Formula & Symmetry & Method & Result \\
\hline
Sc$_{5}$GaS$_{4}$ & I4/m & r2SCAN+rVV10 & elongation of the equilibrium crystal habit 1; particle flatness (Wulff model) 1; weighted surface energy γ̄ (Wulff shape) 0.916 J/m^2; nanoparticle formation energy (size 5 nm) -1.709 eV per atom; sphericity of the equilibrium crystal shape 0.83 \\
Zr2N & P42/mnm & r2SCAN meta-GGA & rigidity modulus 77 GPa; modulus of elasticity in tension 202 GPa \\